DFT results

According to rev-vdW-DF2, Ru(EtCp)2 adsorbed on bare RuO2(110) (0.85 intact molecules per nm²) has a shortest bond from adsorbate H to surface Ru of 1.96 Å.

At the rev-vdW-DF2 level, (benzene)(1,3-cyclohexadiene)ruthenium adsorbed on Ru(0001), with a quarter layer of O in hcp hollows (2×2) (0.99 intact molecules per nm²) shows a shortest bond from adsorbate H to surface Ru of 1.94 Å.

According to rev-vdW-DF2, H_ad on the Al-terminated RuAl(100) slab already bearing 5.6 CH$_{3}$ adsorbates per nm² (cell cross-section 1.07 nm^2) has a shortest H–Ru bond length between adsorbate and surface of 1.66 Å.